Computed values

With r2SCAN, we obtain for the (110) face of Co1 Ru3 V4 (P4/mmm, no. 123) (10.5 Å thick) (remark: doubtful) a DOS near EF (about ±0.2 eV) of 0.857 states/eV per atom, a spin polarization near the Fermi level of 6.26 % and a maximum atom-resolved spin moment of 1.627 Bohr magnetons.

With HSE06+D3(BJ), we obtain for a free-standing 2D crystal of Br2 Cd1 I2 Pb1 (C2/m, no. 12) (2 monolayers) a conduction band minimum below the vacuum level of 3.45 eV.

Calculations on Ge2 Ir1 Mn2 Sc3 Sn1 (Amm2, no. 38) with PBEsol yield a DOS near EF (about ±0.4 eV) of 0.724 states/eV per atom, a spin polarization near the Fermi level of -31.85 %, a maximum atom-resolved spin moment of 2.597 Bohr magnetons and a formation energy referenced to the Amm2 phases of Sc3Mn2IrGe3 and Sc3Mn2IrSn3 of 32.17 meV/atom.

With rVV10, we obtain for Cu1 Nb2 Ti1 (P4mm, no. 99) a DOS near EF (about ±0.4 eV) of 1.036 states/eV per atom.

With r2SCAN, we obtain for the neutral Zn_Al defect (site 1 of 3) in Al4 Ba2 Mg1 Zn3 (P-4m2, no. 115) (supercell of 30 atoms) a DOS near EF (about ±0.4 eV) of 0.499 states/eV per atom.

Calculations on the neutral Co_Rh defect in Co2 Ni9 Rh1 (P4/mmm, no. 123) (supercell of 48 atoms) with r2SCAN yield an average nearest-neighbor outward relaxation at the defect site of -0.036 Å and a largest displacement magnitude among host-lattice atoms of 0.042 Å.

With LDA, we obtain for the (010) face of Al1 In1 Si2 Sr3 (Imm2, no. 44) (11.9 Å thick) a DOS near EF (about ±0.2 eV) of 0.423 states/eV per atom.

With PBEsol, we obtain for the (11-20) face of Ni2 Pd1 Pt1 (R3m, no. 160) (8.0 Å thick) a DOS near EF (about ±0.2 eV) of 1.608 states/eV per atom, a spin polarization near the Fermi level of -68.95 % and a maximum atom-resolved spin moment of 0.908 Bohr magnetons.

Calculations on the neutral V_S defect (site 1 of 2) in In3 S2 Se2 (R3m, no. 160) (28 atoms per supercell, pure elements as reference) with HSE06 (remark: doubtful: it includes the strain energy of another functional's geometry) yield a formation energy of 1.01 eV.

With HSE06, we obtain for the (100) face of Al3 Ga2 In1 P6 (C2, no. 5) (11.7 Å thick) a calculated minimum direct energy gap of 1.940 eV.

With HSE06, we obtain for a neutral P interstitial in Ag8P (I4/mmm) (27-atom cell, Ag-rich) (remark: doubtful: it includes the strain energy of another functional's geometry) a formation energy of -0.04 eV.

Calculations on a sheet of CdHgAsBr (Pmma) (2 layers) with LDA yield an ionization energy of 5.66 eV.

Calculations on the N_O defect in Ge1 O1 Sc1 (P4/nmm, no. 129) (site fraction 1/8) with PBEsol (remark: doubtful) yield a substitutional energy of 3.61 eV.

Calculations on the (111) face of Cl6 Re1 Tl2 (Fm-3m, no. 225) (11.2 Å thick) with BLYP (remark: not the ground state) yield a conduction band minimum below the vacuum level of 4.43 eV.

With r2SCAN, we obtain for Ag12 Au1 In3 (Im-3m, no. 229) a ΔHf of -0.05 eV per atom.

Calculations on the neutral V_S defect (3-fold site) in S3 Se1 Sn1 Sr2 (Ama2, no. 40) (supercell of 28 atoms) with LC-ωPBE yield a calculated largest eigenvalue gap in the neighborhood of the Fermi level of 7.674 eV and a calculated gap between the highest occupied and lowest unoccupied levels of 7.674 eV.

With PET-OMAD-S (machine-learned potential), we obtain for the (110) surface of CaYPt2 (Fm-3m) (7.3 Å film) a γ_surf of 0.98 J/m2.

Calculations on the (010) face of O7 Ti2 V2 (P-1, no. 2) (5.0 Å thick) with HSEsol yield a maximum atom-resolved spin moment of 1.859 Bohr magnetons.

With HSE06, we obtain for TaNb2Mo13 (P4/mmm) (remark: doubtful) a DOS near EF (about ±0.4 eV) of 0.357 states/eV per atom.

With r2SCAN, we obtain for Co3 Mo1 Si5 (P3m1, no. 156) a ΔHf of -0.36 eV per atom.

Calculations on Be substituting for Ga (4-fold site) in β-Ga2O3 (C2/m) (1 in 16) with r2SCAN0 yield a calculated gap between the highest occupied and lowest unoccupied levels of 3.749 eV, a net spin magnetic moment per cell of 1 Bohr magnetons and a maximum atom-resolved spin moment of 0.836 Bohr magnetons.

With HSE06, we obtain for Sr2Bi3 (Pnna) a DOS near EF (about ±0.4 eV) of 0.264 states/eV per atom.

Calculations on the N_O defect (site 1 of 2) in paramelaconite (Cu4O3) (8.33% N doping) with OFR2 yield a DOS near EF (about ±0.4 eV) of 0.337 states/eV per atom, a spin polarization near the Fermi level of -5.70 %, a net spin magnetic moment per cell of 2.863 Bohr magnetons and a maximum atom-resolved spin moment of 0.442 Bohr magnetons.

With PBEsol, we obtain for the Al_Zn defect in Cu6 O8 Zn1 (Fm-3m, no. 225) (site fraction 1/4) a substitutional energy of -3.76 eV.